Q: What does PET-MAD-S 1.6 (machine-learned potential) give for Rb2TaCl6 [Fm-3m, No. 225]?
A: The bulk modulus is 14 GPa.